| Crystal | Space group | System | Functional | Remark | Log10 of the defect's own diffusion coefficient in cm²/s at 300 °C (in the basal plane) |
|---|---|---|---|---|---|
| Zr2Si | I4/mcm | silicon-on-zirconium-site plus zirconium monovacancy pair | RPBE + transition-state theory with r²SCAN vibrations | the same calculation in r2SCAN missed its lab check on diffusion in compounds; its lowest form is Si vacancy plus 2 × Si on Zr's site; a lower path may exist | -19.3 |